Computed values

Calculations on layered hexagonal Al$_{0.75}$Sc$_{0.25}$N with Zr donors on 6.25% of the cation sublattice and compensating metal-site vacancies on 2.08% of it, flat layers imposed (epitaxially strained to the (0001) plane of the wurtzite phase at +2% biaxial strain, single Al$_{32}$Sc$_{12}$Zr$_{3}$N$_{48}$ SQS) with r2SCAN+rVV10 yield a mean net Bader charge of Al of 2.51 e, a mean net Bader charge of Sc of 1.87 e, a mean net Bader charge of Zr of 2.30 e and a mean net Bader charge of N of -2.29 e.